Computed values

According to GFN1-xTB (tight binding), Ag2ClI (P3m1) has a bulk modulus B_0 of 39 GPa.
At the DFT (PBE) level, an atomically thin sheet of SnSSe shows a calculated minimum vertical band gap of 1.153 eV.
According to DFT (LDA), ordered Sn0.25Ge0.625Si0.125 (#156) has a V/N of 25.2 Å3/atom.
At the PET-OMAD-S (machine-learned potential) level, WTiO4 (#30) (-0.8% uniaxial strain along [100]) shows a strain energy per atom of 0.517 meV per atom and a σ_uniaxial (tensile > 0) of -1.865 GPa.
According to DFT (PBEsol), Y4Ga3BN8 (#6) (on the lattice of In4Ga3BN8) has a calculated band-gap energy of 0.71 eV.
According to DFT (PBEsol), CdMnTe2 (Cm) (+1.2% uniaxial strain along [010]) has a highest spin moment of any atom of 4.118 μ_B, a strain energy per atom of 0.522 meV per atom and a σ_uniaxial (tensile > 0) of 0.450 GPa.
Experiment gives unstrained S (orthorhombic, Fddd) a band gap of 2.6 eV. At the r²SCAN+rVV10 level, S (#55) (+2% uniaxial strain along [001]) shows a calculated band-gap energy of 0.00 eV.
At the DFT (PBEsol) level, ScZnAlC2 (#115) (at 8 GPa) shows a calculated minimum vertical band gap of 0.438 eV.